compound & symmetry & system & method & remark & electron affinity [eV] & experiment \\
\hline
zincite (zinc oxide) & - & (10-10)-oriented surface, 11.2 Å film & PBEsol & - & 5.0 & electron affinity 4.6 eV (single crystal, (10-10) face, sputtered and annealed, extrapolated to time zero after annealing, ARUPS) \\
Hf2ZrS6 & - & sheet & HSE06@PBE & - & 4.8 & - \\
Ga4AlP5 & Imm2 & (100) surface, 3.9 Å film & PBE+D4 & - & 3.8 & - \\
ScSbSTe2 & - & sheet & PBE & doubtful & 3.3 & - \\
SnGeSe2 & P21/m & sheet, 1 layer & LDA & - & 4.2 & - \\
tetragonal yttrium oxychloride & P4/nmm & (100)-oriented surface, 9.8 Å film & PBE & - & 1.8 & - \\
trigonal Al$_3$NP$_2$ & P3m1 & (11-20)-oriented surface, 5.4 Å film & PBE+D3(BJ) & - & 4.8 & - \\
trigonal Al$_2$InP$_2$As & P3m1 & (11-20)-oriented surface, 8.0 Å film & revTPSS & - & 4.2 & - \\
In3AlP4 & P3m1 & (11-20) surface, 10.2 Å film & WC & - & 3.9 & - \\
alpha-quartz silica & P3$_2$21 & (0001)-oriented surface, 7.3 Å film & HSE06@PBE & - & 4.3 & SiO2 (phase not stated): electron affinity 0.9 eV \\
Sc2AlN3 & C2/m & (100) surface, 9.2 Å film & PBEsol & - & 3.3 & - \\
zinc-blende AlAs & F-43m & (110) surface, 6.1 Å film & PBEsol & - & 5.2 & AlAs (zincblende, F-43m): electron affinity 3.5 eV (298 K) \\
boron phosphide & - & free-standing 2D crystal & PBEsol & - & 4.3 & - \\
Bi2InSbTe6 & - & neutral Sb-on-Bi antisite (site 1 of 2) in a sheet, 20-atom cell & PBEsol & doubtful & 5.0 & - \\
ZrSnO4 & I41/amd & (001) surface, 3.4 Å film & PBEsol & - & 5.6 & - \\
HfZr4Se10 & R-3m & (10-11) surface, 8.5 Å film & PBE & - & 5.4 & - \\